First-principles data

compound	functional	no-phonon line energy [eV]
neutral OV center in 3C-SiC under (+0.3, +0.3, −1)% strain	ΔSCF r²SCAN	1.124